Calculated properties

Task: estimate the transition-state theory on r2SCAN+rVV10 (no better than guessing on published processes) result for the initial uptake of (ethylcyclopentadienyl)(pyrrolyl)ruthenium after the inhibitor acetylacetone (enol) (100 Pa; a layer with a one-molecule gap in each cell wherever it stays) on bare Ru(0001) as against amorphous SiO2 with 4.1 × 10¹⁴ OH/cm² (precursor gas at 10 Pa) (remark: this method missed its lab check on sticking probabilities; first steps on ideal surfaces, not a film's selectivity; one patch of a glass that a learned potential made; the limits are for a further step that takes 1 s or no time; the slab has a lower form; this approach missed its lab check on selectivity; uptake on Ru(0001) is rough; uptake on SiO2 is rough).
Answer: lower bound on the base-10 logarithm of the uptake rate on Ru(0001) relative to SiO2 at 150 °C -1.5, lower bound on the base-10 logarithm of the uptake rate on Ru(0001) relative to SiO2 at 250 °C 1.3, lower bound on the base-10 logarithm of the uptake rate on Ru(0001) relative to SiO2 at 350 °C -1.6, orders of magnitude by which uptake on Ru(0001) is faster than on SiO2 at 150 °C, upper limit 7.1, orders of magnitude by which uptake on Ru(0001) is faster than on SiO2 at 250 °C, upper limit 5.8 and orders of magnitude by which uptake on Ru(0001) is faster than on SiO2 at 350 °C, upper limit 4.9